Task: estimate the PBEsol on HSE06 geometries result for the Ru interstitial (Ru$_{i}$) in 4H-carborundum (4H polytype, charge +1, spin 1/2, about Cs symmetry, nucleus: Si with 4 C at 1.78 to 2.02 Å and 1 Ru at 2.14 Å, 2.14 Å from the atom with the most spin).
Answer: spin-up minus spin-down electron count in the atom's Voronoi cell 0.039 electrons

Q: What does r2SCAN on HSE06 geometries give for the S–Pt complex (SSi–PtSi) in diamond cubic elemental silicon (charge -1, spin 1/2, about Cs symmetry, nucleus: Si with 4 Si at 2.36 to 2.37 Å, 3.83 Å from the atom with the most spin, mean of 2 alike) (remark: this charge is never the stable one)?
A: The spin-up minus spin-down electron count in the atom's Voronoi cell is 0.043 electrons.

Task: estimate the r2SCAN on HSE06 geometries result for Ru on Ga's site in zinc-blende GaP (F-43m) (charge -1, spin 1, about C3v symmetry, nucleus: P with 4 Ga at 2.36 to 2.38 Å, 5.98 Å from the atom with the most spin, mean of 3 alike) (remark: the ground state is unsure).
Answer: spin-up minus spin-down electron count in the atom's Voronoi cell 0.008 electrons

Task: estimate the HSE06 result for the Mg–F complex (MgGa–FN) in hexagonal gallium mononitride (charge 0, spin 1/2, about C1 symmetry, nucleus: F with 1 Mg at 1.99 Å and 2 Ga at 2.02 to 2.03 Å, part of the defect, 2.69 Å from the atom with the most spin) (remark: this charge is never the stable one).
Answer: spin-up minus spin-down electron count in the atom's Voronoi cell 0.128 electrons, spin-up minus spin-down s occupation in the atom's PAW sphere 0.012 electrons and spin-up minus spin-down p occupation in the atom's PAW sphere 0.034 electrons

Task: estimate the r2SCAN on HSE06 geometries result for Cl on O's site next to Zr on Al's site in α-Al2O3 (R-3c) (charge 0, spin 1, about C1 symmetry, nucleus: O with 3 Al at 1.78 to 1.92 Å and 1 Zr at 2.11 Å, 2.11 Å from the atom with the most spin) (remark: the ground state is unsure).
Answer: spin-up minus spin-down electron count in the atom's Voronoi cell 0.104 electrons

Task: estimate the DD-PBE0 on HSE06 geometries result for the Y–Sc complex (YHf–ScHf) in monoclinic hafnium(IV) oxide (charge -1, spin 1/2, about C1 symmetry, nucleus: Y with 7 O at 2.18 to 2.37 Å, part of the defect, 3.63 Å from the atom with the most spin) (remark: this charge is never the stable one).
Answer: spin-up minus spin-down electron count in the atom's Voronoi cell -0.001 electrons

Q: What does HSE06 give for a Co dopant on a La site (CoLa) in hexagonal lanthanum sesquioxide (P$\bar{3}$m1) (charge +3, spin 5/2, about Cs symmetry, nucleus: La with 7 O at 2.32 to 2.75 Å, 3.4 Å from the atom with the most spin, mean of 2 alike) (remark: a lower, rearranged state exists)?
A: The spin-up minus spin-down electron count in the atom's Voronoi cell is -0.001 electrons, the spin-up minus spin-down s occupation in the atom's PAW sphere is 0.001 electrons, the spin-up minus spin-down p occupation in the atom's PAW sphere is 0.003 electrons and the d contribution to the site's PAW-sphere spin magnetisation is -0.003 electrons.

Q: What does HSE06 give for the Zr–Si complex (ZrAl–SiAl) in wurtzite aluminium nitride (P6$_3$mc) (charge +1, spin 1/2, about C1 symmetry, nucleus: Zr with 5 N at 2.03 to 2.73 Å, part of the defect and with the most spin)?
A: The spin-up minus spin-down electron count in the atom's Voronoi cell is 0.615 electrons, the spin-up minus spin-down s occupation in the atom's PAW sphere is 0.041 electrons, the spin-up minus spin-down p occupation in the atom's PAW sphere is -0.002 electrons, the d contribution to the site's PAW-sphere spin magnetisation is 0.428 electrons and the f component of the site's PAW-sphere spin magnetisation is 0.001 electrons.

Q: What does r2SCAN on HSE06 geometries give for a Cu dopant on an Y site (CuY) in C-type yttrium sesquioxide (charge -1, spin 1/2, on the Y site with 6 O at a mean 2.28 Å, about C1 symmetry, nucleus: Y with 6 O at 2.24 to 2.32 Å, 3.29 Å from the atom with the most spin)?
A: The spin-up minus spin-down electron count in the atom's Voronoi cell is -0.002 electrons.

Q: What does r2SCAN on HSE06 geometries give for the N–B complex (NO–BSi) in zircon-type hafnium(IV) silicate (charge -1, spin 1/2, about Cs symmetry, nucleus: Hf with 7 O at 2.12 to 2.30 Å and 1 N at 2.18 Å, 2.18 Å from the atom with the most spin)?
A: The spin-up minus spin-down electron count in the atom's Voronoi cell is 0.002 electrons.

Q: What does PBEsol on HSE06 geometries give for the Hf–Cl complex (HfZr–ClO) in baddeleyite (zirconium(IV) oxide) (charge 0, spin 1/2, on the O site with 3 Zr at a mean 2.09 Å, about C1 symmetry, nucleus: Zr with 7 O at 2.06 to 2.30 Å, 3.3 Å from the atom with the most spin)?
A: The spin-up minus spin-down electron count in the atom's Voronoi cell is 0.027 electrons.

Task: estimate the r2SCAN on HSE06 geometries result for a Pd dopant on a Ga site (PdGa) in cubic gallium monoarsenide (charge -1, spin 1, about C3v symmetry, nucleus: Pd with 4 As at 2.44 to 2.46 Å, part of the defect and with the most spin) (remark: the ground state is unsure; sensitive to the k-mesh).
Answer: spin-up minus spin-down electron count in the atom's Voronoi cell 0.669 electrons

Q: What does DD-PBE0 on HSE06 geometries give for the Si–Mg complex (SiC–MgC) in cubic diamond (carbon) (charge +1, spin 1/2, about Cs symmetry, nucleus: Si with 3 C at 1.82 Å and 1 Mg at 2.23 Å, part of the defect, 2.38 Å from the atom with the most spin) (remark: probably depends on the cell's size)?
A: The spin-up minus spin-down electron count in the atom's Voronoi cell is 0.001 electrons.

Q: What does DD-PBE0 on HSE06 geometries give for N on O's site next to Si on Ge's site in rutile GeO2 (P42/mnm) (charge 0, spin 1/2, about C2v symmetry, nucleus: Si with 5 O at 1.80 to 1.81 Å and 1 N at 1.89 Å, part of the defect, 1.89 Å from the atom with the most spin)?
A: The spin-up minus spin-down electron count in the atom's Voronoi cell is -0.008 electrons.

Q: What does r2SCAN on HSE06 geometries give for the N–B complex (NO–BSi) in Si$_2$N$_2$O (disilicon dinitride oxide) (Cmc2$_1$) (charge +1, spin 1/2, about C1 symmetry, nucleus: Si with 1 O at 1.60 Å and 3 N at 1.69 to 1.83 Å, 2.74 Å from the atom with the most spin)?
A: The spin-up minus spin-down electron count in the atom's Voronoi cell is 0.015 electrons.

Q: What does DD-PBE0 on HSE06 geometries give for substitutional Hg (HgGe) in diamond-cubic germanium (Fd$\bar{3}$m) (at the measured lattice, charge -1, spin 1/2, about Cs symmetry, nucleus: Ge with 4 Ge at 2.43 to 2.46 Å, 6.26 Å from the atom with the most spin) (remark: probably depends on the cell's size; sensitive to the k-mesh)?
A: The spin-up minus spin-down electron count in the atom's Voronoi cell is 0.015 electrons.

Q: What does DD-PBE0 on HSE06 geometries give for the vacancy–Mg complex (VO–MgHf) in ordered Hf$_{0.5}$Zr$_{0.5}$O$_2$ (Pc) (polar orthorhombic phase, Hf and Zr in alternate (001) planes, charge +1, spin 1/2, on the O site with 2 Hf and 1 Zr at a mean 2.11 Å, about C1 symmetry, nucleus: Hf with 7 O at 2.03 to 2.28 Å, 3.16 Å from the atom with the most spin) (remark: this charge is never the stable one)?
A: The spin-up minus spin-down electron count in the atom's Voronoi cell is -0.004 electrons.

Q: What does HSE06 give for Ge on Ga's site next to Zn on Ga's site in β-Ga2O3 (C2/m) (charge +1, spin 1/2, on the Ga site with 4 O at a mean 1.84 Å and the Ga site with 4 O at a mean 1.84 Å, about C1 symmetry, nucleus: Ga with 4 O at 1.82 to 1.87 Å, 3.23 Å from the atom with the most spin)?
A: The spin-up minus spin-down electron count in the atom's Voronoi cell is -0.003 electrons, the spin-up minus spin-down s occupation in the atom's PAW sphere is -0.001 electrons, the spin-up minus spin-down p occupation in the atom's PAW sphere is -0.003 electrons and the d contribution to the site's PAW-sphere spin magnetisation is 0.001 electrons.

Q: What does HSE06 give for Hf on Si's site next to Si on N's site in beta-Si3N4 (P63/m) (charge 0, spin 1/2, on the N site with 3 Si at a mean 1.74 Å, about C1 symmetry, nucleus: Hf with 4 N at 2.02 to 2.83 Å, part of the defect, 2.68 Å from the atom with the most spin)?
A: The spin-up minus spin-down electron count in the atom's Voronoi cell is 0.203 electrons, the spin-up minus spin-down s occupation in the atom's PAW sphere is 0.001 electrons, the spin-up minus spin-down p occupation in the atom's PAW sphere is 0.008 electrons and the d contribution to the site's PAW-sphere spin magnetisation is 0.141 electrons.

Q: What does PBEsol on HSE06 geometries give for the Si–C complex (SiB–CB) in c-boron nitride (charge +1, spin 1/2, about Cs symmetry, nucleus: Si with 4 N at 1.63 to 1.69 Å, part of the defect, 2.84 Å from the atom with the most spin) (remark: this charge is never the stable one)?
A: The spin-up minus spin-down electron count in the atom's Voronoi cell is 0.009 electrons.

Q: What does HSE06 give for the F–B complex (F$_{i}$–B$_{Ge}$) in zinc blende Si$_{0.5}$Ge$_{0.5}$ (an ordered alloy, charge -1, spin 1/2, about Cs symmetry, nucleus: F with 1 Si at 1.65 Å, part of the defect, 2.24 Å from the atom with the most spin) (remark: this charge is never the stable one; probably depends on the cell's size)?
A: The spin-up minus spin-down electron count in the atom's Voronoi cell is 0.038 electrons, the spin-up minus spin-down s occupation in the atom's PAW sphere is 0.004 electrons and the spin-up minus spin-down p occupation in the atom's PAW sphere is 0.009 electrons.

Task: estimate the DD-PBE0 on HSE06 geometries result for the In–Ga complex (InSn–GaSn) in rutile tin(IV) oxide (charge -1, spin 1/2, about Cs symmetry, nucleus: Sn with 6 O at 2.02 to 2.10 Å, 3.77 Å from the atom with the most spin).
Answer: spin-up minus spin-down electron count in the atom's Voronoi cell 0.000 electrons

Q: What does DD-PBE0 on HSE06 geometries give for an Ir dopant on a Ti site (IrTi) in rutile (titanium(IV) oxide) (charge +1, spin 1, about D2h symmetry, nucleus: Ti with 6 O at 1.88 to 2.05 Å, 3.61 Å from the atom with the most spin, mean of 4 alike)?
A: The spin-up minus spin-down electron count in the atom's Voronoi cell is 0.007 electrons.